Calculated properties

- a-Si3N4 with 4.3 F/nm² and 4.3 NH/nm², reaction Mo(CO)6 → Mo(CO)5* + CO, 1.16 nm² cell: optB88-vdW//r²SCAN+rVV10 (remark: r2SCAN+rVV10 missed its lab check on barriers; its edge-sharing tetrahedra may be unusually reactive; one patch of a glass that a learned potential made; the slab has a lower form) activation energy E_a referenced to the adsorbed state 1.35 eV, transition-state energy referenced to the reactants at infinite separation 0.62 eV
- amorphous SiO2 with 1.4 free OH per nm², etch step (*O)3Si(OH) + HF(g) → (*O)3SiF + H2O(g) (HF replacing OH), at the Si that starts bonded to O at 1.62, O at 1.63, O at 1.65 and O at 1.66 Å, whose 1.62 Å bond breaks, 1.45 nm² cell: HSE06-D3(BJ)//r²SCAN+rVV10 with a ωB97M-V cluster correction (remark: r2SCAN+rVV10 missed its lab check on barriers; one patch of a glass that a learned potential made; one site of one small amorphous model; the surface is metastable, as it has a lower form) forward barrier from the adsorbed state 1.02 eV, ΔE‡ measured from the separated reactants 0.62 eV, reverse barrier from the adsorbed products 1.06 eV
- Cl/Ge(001)-(2×1), Cl-covered everywhere but the reaction site, reaction PH3(g) → PH2* + H* (dissociative adsorption) at the two atoms of one dimer (bare Ge and bare Ge), 2.56 nm² cell: HSE06-D3(BJ)//r²SCAN+rVV10 with a ωB97M-V cluster correction (remark: r2SCAN+rVV10 missed its lab check on barriers) E_a (relative to the adsorbed state) 1.40 eV, apparent barrier referenced to separated reactants -0.12 eV, reverse barrier 1.70 eV
- H-covered Si(001)-2×1, reaction C (second layer) + Si (top layer) → C (top layer) + Si (second layer) (direct exchange between the top two layers; the two bonded atoms swap places directly, with no adatom or vacancy to help), 2.36 nm² cell: RPBE//r²SCAN+rVV10 (remark: not checked against measurements; a spin crossing wasn't calculated; a structure isn't fully relaxed; its electronic state is in doubt) E_a 2.80 eV, reverse barrier 3.26 eV
- clean GaAs(110) surface, reaction SiH4(g) → SiH3* + H* (dissociative adsorption; SiH3 goes to the As atom and H to the Ga atom) at two top atoms that surface each other across a trough (bare Ga and bare As), 1.35 nm² cell: ωB97M-V//r²SCAN+rVV10 (remark: r2SCAN+rVV10 missed its lab check on barriers) E_a (relative to the adsorbed state) 0.66 eV, apparent barrier referenced to separated reactants 0.27 eV, reverse barrier 0.55 eV, E_a,overall (largest energy increase from any state to a later one) 0.66 eV
- otherwise H-terminated Si(111), reaction Si2H6(g) → Si2H5* + H* (dissociative adsorption) at two neighbouring top atoms (bare Si and bare Si), 1.15 nm² cell: RPBE//r²SCAN+rVV10 (remark: r2SCAN+rVV10 missed its lab check on barriers; the saddle may be that of another motion) E_a (relative to the adsorbed state) 0.11 eV, apparent barrier referenced to separated reactants 0.20 eV, reverse barrier 2.19 eV, E_a,overall (largest energy increase from any state to a later one) 0.20 eV
- Si2N2O in non-crystalline form, reaction Si-N + H2O → Si-OH + H-N of one molecule with one Si-N bond, at one 1.75 Å bond picked as typical, with the attacked Si bonded to 4 N, and the leaving N to 3 Si at angles of 90° and 151° to the bond: rev-vdW-DF2 on r²SCAN+rVV10 geometries (remark: barely checked against measurements; a learned potential made the glass; other bonds change too; probably about 0.2 eV too low, to judge by coupled cluster on molecules; includes the molecule's move from another atom, where it may react more easily) E_a (from the molecule's lowest state next to the bond) 2.49 eV
- amorphous SiBCN with 8% H (modelled as Si28B24N54C8H10), reaction Si-C + HBr → Si-Br + H-C of one molecule with one Si-C bond, at the bond with the lowest transition state found: rev-vdW-DF2 on r²SCAN+rVV10 geometries (remark: barely checked against measurements; the glass is a bond-switching model; this glass's gap and easiest reactions may be those of defects; probably about 0.2 eV too low, to judge by coupled cluster on molecules; the molecule may have easier ways to react) E_a (from the molecule's lowest state next to the bond) 1.68 eV